| Formula | Symmetry | Case | Method | Remark | Work function [eV] |
|---|---|---|---|---|---|
| cubic CoGaGe (110) surface | F-43m, cubic | 11.8 Å thick film | WC | - | 4.7 |
| hexagonal YSc2Al6 (10-10) surface | P6/mmm, hexagonal | 6.7 Å thick film | r²SCAN | - | 4.4 |
| cubic HfMnIrRh (110) surface | F-43m, cubic | 4.4 Å thick film | HSE | doubtful | 4.1 |
| Ta2CS2 | - | Ta-site vanadium in a sheet, substituted fraction x = 1/14 | GGA-PBEsol | doubtful | 5.4 |
| Au4Cu | I4/mmm | (001) surface, 9.7 Å film | GGA-PBEsol | - | 5.2 |
| hexagonal Nb4SnC2S (11-20) surface | P-6m2, hexagonal | 4.9 Å thick film | HISS | - | 3.8 |
| W2SnTe2S2Se2 | - | sheet | r²SCAN+rVV10 | doubtful | 5.0 |
| MnIr2Ni6 | P-1 | (010) surface, 8.5 Å film | r²SCAN | not the ground state | 4.7 |
| MnFeGa | I4mm | (110) surface, 9.2 Å film | GGA-PBEsol | doubtful | 4.6 |
| trigonal HfZr2TiN4 (11-20) surface | P3m1, trigonal | 6.2 Å thick film | r²SCAN | - | 3.8 |
| L12 PtNi3 | Pm-3m | (311) surface, 6.5 Å film | HSE | doubtful | 4.4 |
| FeB2 | - | (10-10) film, about 10 Å thick, with Ru for the outermost Fe | WC | - | 4.7 |
| Y2NiIn | - | (110) film, about 7 Å thick (on the ordered crystal's own axes), with Mg for the outermost In | HSE | - | 3.4 |
| Mo2RuNi | - | slab model of the (100) surface, ~8 Å slab cut parallel to {110} of the tetragonal parent structure, with Cu occupying the outermost Ni sites | HSE | - | 4.3 |
| NbWS3Se | - | free-standing 2D crystal | GGA-PBEsol | doubtful | 5.9 |
| rhombohedral V3Mo3Sb2 (10-10) surface | R32, rhombohedral | 6.1 Å thick film | GGA-PBEsol | - | 4.2 |
| orthorhombic YAsS (010) surface | Pnma, orthorhombic | 9.4 Å thick film | r²SCAN | doubtful | 4.6 |
| hexagonal Mg2Pd3Sn3 (10-11) surface | P63/mcm, hexagonal | 10.9 Å thick film | r²SCAN | - | 4.3 |
| LaAt3 | - | At-site Se (2-fold site) in a sheet, substituted fraction x = 1/24 | GGA-PBEsol | doubtful | 5.4 |
| monoclinic Ti3MoN2 (110) surface | C2/m, monoclinic | 11.3 Å thick film | r²SCAN | - | 3.3 |
| tetragonal LaRhGe (110) surface | I41md, tetragonal | 7.6 Å thick film | BEEF-vdW | - | 3.7 |
| tetragonal Sr5AgZn4 (101) surface | P4/mmm, tetragonal | 11.2 Å thick film | GGA-PBEsol | - | 3.0 |
| tetragonal Cr3Pd2 (110) surface | I4/mmm, tetragonal | 3.9 Å thick film | LDA | doubtful: the cells may be in different spin or electronic states, so their differences needn't come from the stated change | 5.2 |
| MgLa2IrO6 | P21/c | (010) surface, 11.2 Å film | GGA-PBEsol | - | 4.5 |
| tetragonal SrCu4Sn2 (101) surface | I4/mcm, tetragonal | 5.6 Å thick film | HSE | - | 3.8 |
| tetragonal TaNi4Al5 (110) surface | P4/mmm, tetragonal | 6.0 Å thick film | r²SCAN+rVV10 | - | 4.7 |
| monoclinic PdNb2S6 | C2/m, monoclinic | free-standing 2D crystal, 2-layer slab | optB88-vdW | - | 5.9 |
| tetragonal Nb5Mn4Ru (110) surface | P4/mmm, tetragonal | 8.6 Å thick film | vdW-DF3-opt1 | - | 4.7 |
| monoclinic Ta2Nb7 (010) surface | C2/m, monoclinic | 9.3 Å thick film | HISS | - | 4.9 |
| tetragonal Pt3PdNi4 (110) surface | P4mm, tetragonal | 3.8 Å thick film | HSE | doubtful | 5.0 |
| Y5Ru4Ga | P4/mmm | (110) surface, 9.6 Å film | r²SCAN+SOC | - | 3.6 |
| tetragonal NbCuAl (100) surface | I4mm, tetragonal | 8.6 Å thick film | GGA-PBEsol | - | 4.0 |